Mo3S20W3 (Pm) by vdW-DF-cx → net magnetic moment μ 0.00 μ_B/atom
C13PSi12 (I-4) by DFT (r2SCAN) → net magnetic moment μ 0.00 μ_B/atom